Cd$_{2}$ZnTe$_{3}$ (cadmium zinc telluride) (#9) was studied in the study of doping limits (r2SCAN+rVV10, against HSE06's band edges), where its E$_{C}$ − E$_{F}$ at the n-type doping limit equals -0.04 eV, its VBM-referenced Fermi energy at the hole-doping limit equals -0.37 eV and its lower of the two doping limits, each measured into the gap from its band edge equals -0.37 eV.
Within HSE06, PtGeS (Pca21) is found to have a magnetization M of 0.0 μB per atom.
Within r²SCAN, the (212) surface of ZrRh2Au (P4/mmm) is found to have an E$_{vac}$ − E$_{F}$ of 4.4 eV.
Mg$_{2}$CdTe$_{3}$ (magnesium cadmium telluride) (#9) was studied in the study of doping limits (r2SCAN+rVV10, against HSE06's band edges), where its E$_{C}$ − E$_{F}$ at the n-type doping limit equals 0.20 eV, its VBM-referenced Fermi energy at the hole-doping limit equals 0.19 eV and its lower of the two doping limits, each measured into the gap from its band edge equals 0.19 eV.
Within r²SCAN, the (10$\bar{1}$4) facet of CuMo$_{17}$N$_{36}$ (copper molybdenum nitride) (#160) is found to have a surface energy of 2.1 J/m2.
Within r2SCAN, against HSE06's band edges, Hg on B's site in chalcopyrite CuBSe2 (I-42d) is found to have an acceptor CTL w.r.t. VBM of 0.13 eV and a depth ΔE of the deepest defect level from the closer of E$_{c}$ and E$_{v}$ of 0.13 eV.
intermetallic Zr$_{2}$Zn$_{2}$Al (#43) was studied in r²SCAN (remark: the magnetic order is undecided), where its highest magnetic moment on any atom equals 0.19 Bohr magnetons, its magnetisation μ$_{0M}$ equals 0.10 T, its magnitude of the spin polarization at the Fermi level equals 13 % and its energy by which FM order is favored over the best competing order equals 3 meV per magnetic atom.
In$_{2}$MgGeN$_{4}$ (#121) was studied in HSE06, where its calculated direct gap E$_{g}$^dir equals 1.94 eV and its calculated E$_{g}$ (with SOC) equals 1.93 eV.
Within derived from r2SCAN+rVV10, and from the RPA on the lowest face (on RPBE's orbitals, with r2SCAN+rVV10's relaxation), BaTl$_{2}$Sb (barium thallium antimonide) (#99) is found to have a shear modulus × atomic spacing / surface energy (RPA) of 12.4.
Within r²SCAN, NpRh2Cu (P4/mmm) is found to have a ΔH$_{f}$ of -0.5 eV atom⁻¹.
BaGa$_{2}$GeS$_{6}$ (BGGS) (#1) was studied in r²SCAN, where its r2SCAN-calculated ε$_{inf}$ equals 5.29.
Within r2SCAN+rVV10, InNb6Te3Se5 (P-6) is found to have an elongation of the Wulff shape of 1.21, a Wulff shape flatness of 1, a relative area of the most exposed facet family in the Wulff construction of 50 %, an average surface energy of the equilibrium crystal shape of 0.92 J/m2, an energy of formation of a 5 nm nanocrystal of -0.643 eV atom⁻¹ and a sphericity of the Wulff shape of 0.95.
CdPt2Se3 (P-3m1) was studied in HSE06, where its calculated energy gap equals 0.0 eV.
The (100) surface of β-VTeO4 (P21/c) was studied in r²SCAN, where its surface energy equals 0.3 J/m2.
Lu$_{4}$Zr$_{3}$O$_{12}$ (lutetium zirconium oxide) (#2) was studied in r²SCAN, where its mass density equals 8.04 g/cc, its energy above the lowest-energy combination of other phases equals -16 meV per atom and its cohesive energy equals 7.42 eV atom⁻¹.
elpasolite LuLiCs$_{2}$Cl$_{6}$ was studied in an estimate of Ce³⁺'s light (r2SCAN+U ΔSCF and a learned potential's force constants, scaled to measurement), where its predicted energy of the 5d–4f luminescence of Ce³⁺ equals 3.51 eV.
Within r²SCAN, SmCu6In6 (Immm) is found to have a ΔH$_{f}$ of -0.2 eV atom⁻¹.
Experiment gives PbSe (Fm-3m) a smallest direct gap of 0.29 eV (rocksalt, 300 K, direct), a band gap of 0.27 eV (approximate) and a density of 8.1 g/cm³ (clausthalite, 288 K). rock-salt PbSe (Fm-3m) was studied in HSE06, where its calculated direct gap E$_{g}$^dir equals 0.78 eV, its calculated E$_{g}$ (with SOC) equals 0.21 eV, its mass density equals 8.09 g/cc and its energy above the lowest-energy combination of other phases equals -337 meV per atom.
Within RPBE, the (001) intermetallic Nb$_{4}$Sn$_{3}$ surface (#139) (slab: large) is found to have a H adsorption energy (RPBE) of -0.12 eV.
Within HSE06, ScGaO$_{3}$ (scandium gallium oxide) (#12) is found to have a calculated energy gap of 5.3 eV.
Within r²SCAN, the (111) facet of VFeSb (vanadium iron antimonide) (#216) is found to have a surface energy of 1.6 J/m2.
Within r2SCAN+rVV10, Cs$_{2}$TaNiS$_{4}$ (cesium tantalum nickel sulfide) (#15) is found to have a mass density of 4.41 g/cc, an energy above the lowest-energy combination of other phases of 11 meV per atom and a cohesive energy of 4.66 eV atom⁻¹.
ordered Ga$_{0.25}$Al$_{0.75}$N (#6) (bands: hse06, direction: fastest, kelvin: 300, field: 100, length: 50) was studied in ensemble Monte Carlo (on r2SCAN's valleys corrected by HSE06), where its average electron velocity over the first 50 nm at 100 kV/cm equals 1.77 10⁷ cm/s and its electron drift mobility in the field direction from Monte Carlo simulation equals 1300 cm2/V·s.
ZnTi6N4 (R-3m) was studied in r²SCAN, where its magnetization M equals 0.0 μB per atom.